| compound | symmetry | case | functional | remark | result |
|---|---|---|---|---|---|
| Al5P3As2 | Cm | - | PBEsol | - | volume per atom 21.5 Å^3/atom |
| hexagonal HfCo$_{6}$Si$_{6}$(10-11) | P6/mmm | film 3.7 angstroms in thickness | r2SCAN | - | mean nearest-neighbour (NN) spacing 2.228 Å; slab thickness d between the centres of the outermost atoms 4.382 Å; shortest interatomic contact 2.145 Å |
| tetragonal CuInSiTe$_{4}$ | I-4 | S substituting for Te, substitution level 1/20 | LDA | - | computed maximum bandgap in the neighbourhood of the Fermi energy 0.924 eV; computed highest occupied to lowest unoccupied eigenvalue gap 0.924 eV |
| MgNi2IrO6 | R3 | Co substituting for Ni (site 1 of 2), 1 in 8 | r2SCAN | doubtful | substitution energy E$_{sub}$ -0.36 eV |
| monoclinic Ti$_{3}$NbC$_{2}$N$_{2}$ | Pm | neutral Ti vacancy defect (site 2 of 4), 32-atom cell, chemical potentials of the pure elements | r²SCAN+SOC | - | E$_{form}$ 4.40 eV |
| ScTeI | Pmmn | sheet, 3 layers | LDA | - | computed band gap 0.61 eV |
| Sr2Zn4AlGe3 | P-4m2 | neutral Al-on-Zn antisite (site 1 of 3), 30-atom cell | AM05 | - | density of states within about 0.4 eV of the Fermi energy 0.227 states/eV per atom |
| monoclinic MoReS$_{4}$ | Cm | 2D slab, 1-layer-thick film | vdW-DF2 | doubtful: it includes the strain energy of another functional's geometry | ΔH$_{f}$ -0.54 eV per atom |
| tetragonal Pt$_{2}$CuAl$_{3}$ | P-4m2 | neutral Al vacancy defect (next to 4 Pt), 24-atom cell, chemical potentials of the pure elements | r²SCAN+SOC | doubtful: it includes the strain energy of another functional's geometry | E$_{form}$ 2.57 eV |
| InGaSe2 | P3m1 | sheet, 2 layers | HSE06@PBE | - | valence band maximum below the vacuum level 6.04 eV |
| rhombohedral Mn$_{3}$Sb$_{2}$(10-11) | R-3m | film 17.9 angstroms in thickness | PBEsol | doubtful | surface energy 0.93 J m⁻² |
| orthorhombic BeZnS$_{2}$ | Pna2$_{1}$ | - | TASK | - | computed maximum bandgap in the neighbourhood of the Fermi energy 4.824 eV; computed highest occupied to lowest unoccupied eigenvalue gap 4.824 eV |
| monoclinic PtAgCu$_{2}$Al$_{6}$ | Cm | - | HSE06 | - | density of states within about 0.4 eV of the Fermi energy 0.226 states/eV per atom |
| orthorhombic CaTl$_{2}$O$_{4}$ | Cmcm | neutral Tl vacancy defect, cell size N$_{atoms}$ = 42 | rVV10 | doubtful | net spin magnetic moment per cell 0.335 Bohr magnetons; maximum atom-resolved spin moment 0.046 Bohr magnetons |
| monoclinic Ta$_{4}$CN | C2/m | neutral interstitial H atom, cell size N$_{atoms}$ = 36 | HSE06 | - | density of states within about 0.4 eV of the Fermi energy 0.316 states/eV per atom |
| monoclinic Cu$_{7}$Al$_{3}$(110) | C2/m | film 10.7 angstroms in thickness | r2SCAN | doubtful: it includes the strain energy of another functional's geometry | surface energy 1.76 J m⁻² |
| Al4AsSb3 | P3m1 | neutral Sb vacancy (site 2 of 3), 72-atom cell | r2SCAN | - | average outward movement of the atoms coordinating the defect site -0.231 Å; greatest distance moved by any host atom 0.584 Å |
| CeCoC2 | Cc | (010) surface, 10.4 Å film | r2SCAN | - | computed band gap 0.00 eV |
| tetragonal Hf$_{2}$MoPb | P4/mmm | - | rSCAN | - | density of states within about 0.4 eV of the Fermi energy 0.461 states/eV per atom |
| Hf2S3Se | Pm | sheet, 1 layer | HSE06+D3 | - | cleavage energy 0.24 J m⁻² |
| tetragonal YFeC | P4$_{2}$/mmc | - | r2SCAN | - | cell parameter a 3.678 Å; lattice parameter c 6.972 Å |
| orthorhombic Fe$_{6}$In$_{2}$SnPb$_{3}$ | Imm2 | - | PBEsol | not the ground state | energy of mixing ΔE$_{mix}$ (reference states: Fe$_{3}$InSn$_{2}$ and Fe$_{3}$InPb$_{2}$, both in space group P6/mmm) 3.614 meV per atom; Hill-averaged Poisson ratio 0.269; longitudinal wave speed c$_{L}$ in a polycrystal 4.051 km s⁻¹; polycrystalline transverse sound velocity 2.279 km s⁻¹; Debye temperature from elastic constants 287.4 K |
| monoclinic Ba$_{8}$ZnGa$_{2}$ | C2/m | - | HSE06 | doubtful: it includes the strain energy of another functional's geometry | ΔH$_{f}$ -0.13 eV per atom |
| FeRuPd2Ni4B4 | Amm2 | - | PBEsol | - | magnetic moment per atom 0.12 μ_B/atom |
| ZrTaO4 | P-1 | Nb substituting for Zr, 1 in 6 | HSE06 | - | density of states within about 0.4 eV of the Fermi energy 0.162 states/eV per atom |
| Y2ScAg | P4/mmm | - | SevenNet-0 (machine-learned potential) | - | c$_{44}$ 15.29 GPa; Hill-averaged Poisson ratio 0.395; longitudinal wave speed c$_{L}$ in a polycrystal 3.921 km s⁻¹; polycrystalline transverse sound velocity 1.633 km s⁻¹; Debye temperature from elastic constants 183.0 K |
| orthorhombic ZrTaAlC | Imm2 | - | SOGGA | doubtful: it includes the strain energy of another functional's geometry | energy of mixing ΔE$_{mix}$ (reference states: Ta$_{2}$AlC and Zr$_{2}$AlC, both in space group P63/mmc) -14.93 meV per atom |
| orthorhombic CrAs$_{2}$ (chromium diarsenide) | Pnn2 | - | PBEsol | - | cell parameter a 5.381 Å; length of lattice vector b 6.255 Å; lattice parameter c 2.983 Å |
| tetragonal FeGa$_{4}$In | I4/mcm | - | r2SCAN | - | density of states within about 0.4 eV of the Fermi energy 0.411 states/eV per atom; electron spin polarization in an energy window around E$_{F}$ -34.24 %; maximum atom-resolved spin moment 2.047 Bohr magnetons |
| hexagonal Pt$_{3}$Pd(0001) | P6$_{3}$/mmc | film 9.3 angstroms in thickness | r²SCAN+D3(BJ)-ATM | - | surface energy 1.68 J m⁻² |
| monoclinic Nb$_{2}$WMo$_{6}$(100) | C2/m | film 6.1 angstroms in thickness | r2SCAN | - | electron work function 3.90 eV |
| D022 VPd$_{3}$(100) | - | film 7.6 angstroms in thickness | BLYP | not the ground state | magnetic moment per atom 0.47 μ_B/atom |